Computed values

Crystal, Space group, System, Method, Separation between the most favourable binding site and the centre of the dislocation core [angstrom], Excess Voronoi cell volume at its preferred segregation site in the solute-free core [%]
Rh, "Fm-3m, No. 225", "V_Rh at a 60° dislocation with Burgers vector 1/2⟨110⟩, b = 1/2⟨110⟩, ξ ∥ ⟨110⟩, (111) glide plane, defect repeated periodically every 8.0 Å along the line", GGA-PBEsol, 3.1, -2.5